DFT results

Q: What does r2SCAN give for tetragonal Ba3Sb2P4 in P4/mmm, tetragonal?
A: The mean atomic volume is 33.8 Å3/atom.

Q: What does r²SCAN, harmonic give for BaW4O12 in Im-3m?
A: The min ω_opt(Γ) (r2SCAN, < 0 if imaginary) is 25 1/cm, the largest vibrational wavenumber at the Brillouin-zone centre (r2SCAN, LO shift omitted) is 874 1/cm, the lowest cell-doubling phonon frequency (r2SCAN, negative if imaginary) is 39 1/cm, the r²SCAN minimum phonon frequency (negative if imaginary, otherwise set to 0) is 0 1/cm, the highest phonon frequency calculated with r2SCAN is 948 1/cm and the average phonon frequency ⟨ω⟩ calculated with r2SCAN is 372 1/cm.

Task: estimate the r²SCAN+rVV10 result for rhombohedral NaMgScTe3 in R3m, rhombohedral.
Answer: mean atomic volume 28.1 Å3/atom

Q: What does r2SCAN give for the (010) face of orthorhombic SrSiN2 in Cmce, orthorhombic?
A: The valence band maximum below the vacuum level is 1.92 eV.

Q: What does HSE06 give for triclinic K3Si3N5 in P-1, triclinic?
A: The mean atomic volume is 13.7 Å3/atom.

Q: What does r²SCAN, harmonic give for trigonal Ru9Be3O4 in P3m1, trigonal?
A: The min ω_opt(Γ) (r2SCAN, < 0 if imaginary) is 46 1/cm, the largest vibrational wavenumber at the Brillouin-zone centre (r2SCAN, LO shift omitted) is 956 1/cm, the lowest cell-doubling phonon frequency (r2SCAN, negative if imaginary) is 21 1/cm, the r²SCAN minimum phonon frequency (negative if imaginary, otherwise set to 0) is 0 1/cm, the highest phonon frequency calculated with r2SCAN is 1017 1/cm and the average phonon frequency ⟨ω⟩ calculated with r2SCAN is 370 1/cm.

Task: estimate the r²SCAN+rVV10 result for orthorhombic CoMnSe3 in Pmn21, orthorhombic.
Answer: maximum local magnetic moment 4.39 μ_B, μ_0M_s 0.28 T, absolute spin polarisation at the Fermi level 100 % and energy advantage of parallel spin alignment over the best alternative arrangement -27 meV per magnetic atom

Q: What does r2SCAN give for monoclinic MgVCrCuZnSn in Cm, monoclinic?
A: The theoretical density is 6.50 g/cm3, the signed distance to the hull of all other phases (positive above) is 124 meV atom⁻¹, the E_coh is 3.11 eV per atom and the density of states at the Fermi energy is 0.21 per eV per atom.

Q: What does a test of r²SCAN+U's magnetic order (no splitting calculated) give for triclinic Sr16Cu8O23 in P-1, triclinic (remark: not an altermagnet)?
A: The mean AM spin splitting at the HSE06 level is 0.000 eV.

Task: estimate the r2SCAN result for the (10-11) face of hexagonal Hf3PtC2 in P63/mmc, hexagonal.
Answer: surface formation energy 2.11 J/m2

Q: What does r²SCAN+U give for triclinic In3WO6 in P-1, triclinic?
A: The mean atomic volume is 12.7 Å3/atom.

Q: What does r2SCAN give for monoclinic Ni2CuSi2 in C2/c, monoclinic?
A: The mean atomic volume is 11.9 Å3/atom.